Calculated properties

According to r2SCAN, zinc oxide (ZnO) in No. 186 (hexagonal wurtzite, (0001)[1-100] shear superimposed on a constant hydrostatic tensile preload of 2 GPa, other stresses relaxed, stress and strain zeroed after preloading) has a length of the most stretched Zn–O bond at 0% shear strain of 1.991 Å, a length of the most stretched Zn–O bond at 1.4% shear strain of 1.991 Å, a length of the most stretched Zn–O bond at 3.5% shear strain of 1.991 Å, a length of the most stretched Zn–O bond at 7% shear strain of 1.992 Å, a length of the most stretched Zn–O bond at 10.5% shear strain of 1.994 Å and a length of the most stretched Zn–O bond at 14% shear strain of 1.997 Å.